Computed values

[PBEsol] tetragonal BaMgSn in #129: line resistivity at 8 nm linewidth and 300 K (square cross-section) = 152.2 uOhm cm
[PBEsol] rhombohedral distrontium nitride in #166: line resistivity at 8 nm linewidth and 300 K (square cross-section) = 30.5 uOhm cm
[PBEsol] cubic Ba₃Rh₄Pb₄ in #217: line resistivity at 8 nm linewidth and 300 K (square cross-section) = 171.5 uOhm cm
[PBEsol] trigonal LaScCd₂In₂ in #156: line resistivity at 8 nm linewidth and 300 K (square cross-section) = 61.9 uOhm cm
[PBEsol] Ca3Al2Ge2 in Immm: line resistivity at 8 nm linewidth and 300 K (square cross-section) = 44.4 uOhm cm
[PBEsol] tetragonal YInAl₂ in #123: line resistivity at 8 nm linewidth and 300 K (square cross-section) = 24.3 uOhm cm
[PBEsol] cubic NiGaSi in #216: line resistivity at 8 nm linewidth and 300 K (square cross-section) = 15.4 uOhm cm
[PBEsol] tetragonal YNbGeH in #139: line resistivity at 8 nm linewidth and 300 K (square cross-section) = 31.2 uOhm cm
[PBEsol] trigonal BaAl₂H₂ in #164: line resistivity at 8 nm linewidth and 300 K (square cross-section) = 129.3 uOhm cm
[PBEsol] hexagonal dimolybdenum nitride in #194: line resistivity at 8 nm linewidth and 300 K (square cross-section) = 29.7 uOhm cm
[PBEsol] rhombohedral CaMgN in #166: line resistivity at 8 nm linewidth and 300 K (square cross-section) = 36.0 uOhm cm
[PBEsol] orthorhombic KBa₃Ge₄ in #25: line resistivity at 8 nm linewidth and 300 K (square cross-section) = 62.6 uOhm cm
[PBEsol] tetragonal KMg₂In₄ in #123: line resistivity at 8 nm linewidth and 300 K (square cross-section) = 16.2 uOhm cm
[PBEsol] NiAs-type cobalt monoantimonide: line resistivity at 8 nm linewidth and 300 K (square cross-section) = 17.9 uOhm cm
[PBEsol] orthorhombic La₂Ni₂Sn in #71: line resistivity at 8 nm linewidth and 300 K (square cross-section) = 70.1 uOhm cm
[PBEsol] tetragonal LuCoGa₅ in #123: line resistivity at 8 nm linewidth and 300 K (square cross-section) = 23.5 uOhm cm
[PBEsol] tetragonal TiGeSb in #129: line resistivity at 8 nm linewidth and 300 K (square cross-section) = 34.3 uOhm cm
[PBEsol] cubic perovskite BaNbO₃ in #221: line resistivity at 8 nm linewidth and 300 K (square cross-section) = 18.6 uOhm cm
[PBEsol] cubic PtInSn in #216: line resistivity at 8 nm linewidth and 300 K (square cross-section) = 19.9 uOhm cm
[PBEsol] tetragonal RaRu₂P₂ in #139: line resistivity at 8 nm linewidth and 300 K (square cross-section) = 42.7 uOhm cm
[PBEsol] trigonal CaY₂PPo₂ in #164: line resistivity at 8 nm linewidth and 300 K (square cross-section) = 50.6 uOhm cm
[PBEsol] rhombohedral LuScAs₂ in #166: line resistivity at 8 nm linewidth and 300 K (square cross-section) = 66.5 uOhm cm
[PBEsol] rhombohedral Ca₂Pd₃Be in #166: line resistivity at 8 nm linewidth and 300 K (square cross-section) = 24.8 uOhm cm
[PBEsol] YbYSn4 in Amm2: line resistivity at 8 nm linewidth and 300 K (square cross-section) = 25.1 uOhm cm
[PBEsol] tetragonal SrCo₂GeSi in #107: line resistivity at 8 nm linewidth and 300 K (square cross-section) = 25.2 uOhm cm
[PBEsol] hexagonal PbZrS₂ in #194: line resistivity at 8 nm linewidth and 300 K (square cross-section) = 49.6 uOhm cm
[PBEsol] tetragonal ThAsTe in #139: line resistivity at 8 nm linewidth and 300 K (square cross-section) = 76.9 uOhm cm
[PBEsol] cubic ZrRu₃C in #221: line resistivity at 8 nm linewidth and 300 K (square cross-section) = 34.3 uOhm cm
[PBEsol] Li5Si in P6/mmm: line resistivity at 8 nm linewidth and 300 K (square cross-section) = 40.5 uOhm cm, density × phonon-limited electrical resistivity at 300 K = 34.5 μΩ cm g/cm³
[PBEsol] tetragonal Ti₂Si₂SbTe in #99: line resistivity at 8 nm linewidth and 300 K (square cross-section) = 41.3 uOhm cm
[PBEsol] cubic LiRhIn₂ in #225: line resistivity at 8 nm linewidth and 300 K (square cross-section) = 20.2 uOhm cm
[PBEsol] tetragonal HfAu in #129: line resistivity at 8 nm linewidth and 300 K (square cross-section) = 27.7 uOhm cm